Simulation summary

r2SCAN meta-GGA run on a-InGaZnO₄, Ga atom (bonded to 4 O; 3.49 Å from the defect) at an O vacancy (charge 0; the missing O was bonded to 3 In; nearest metals In at 1.7 Å, In at 1.8 Å, In at 2.1 Å, Zn at 3.1 Å and In at 3.2 Å) (remark: such values missed their lab check; a learned potential made the glass) finished: quadrupole coupling C_Q of ⁷¹Ga = -15.4 MHz, field-gradient asymmetry η = 0.41